Calculated properties

r2SCAN+rVV10 run on ferroelectric Pca2_1 Hf₀.₅Zr₀.₅O₂(001) film sandwiched between Mo(110) electrodes under short-circuit conditions, 8 cation planes thick, ordered alloy, bcc Mo strained to fit the film, abrupt single-domain model, polarization counted from cubic fluorite, with Pt in place of the metal of the electrode's first plane at its top interface, polarized away from the top interface, at the interface that the polarization points toward (remark: not checked against measurements; an electrode reconstructed; the film reconstructed here) finished: area-normalised count of contacts from film oxygen to electrode molybdenum = 11.4 per nm², closest O(film)···Mo(electrode) contact = 2.10 angstrom, ⟨d⟩ of O(film)–Mo(electrode) contacts = 2.17 angstrom, area-normalised count of contacts from film hafnium to electrode molybdenum = 13.9 per nm², closest Hf(film)···Mo(electrode) contact = 2.80 angstrom, ⟨d⟩ of Hf(film)–Mo(electrode) contacts = 3.30 angstrom